r2SCAN+rVV10 run on C20H26N4 in P-1, #2 finished: rigidity modulus = 5.3 GPa, elastic modulus = 14.0 GPa, ν = 0.32, density ρ = 1.28 g/cm3, hydrostatic bulk modulus = 12.3 GPa, universal elastic anisotropy index = 4.0
GW (G0W0 from r2SCAN) run on ordered Hf0.25Zr0.75O2 in I-42m, #121 finished: calculated minimum direct energy gap = 6.27 eV, QP weight at the VBM = 0.77, QP weight at the CBM = 0.82, bandgap calculated with spin–orbit coupling (SOC) = 6.23 eV, calculated lowest direct energy gap with spin–orbit effects = 6.27 eV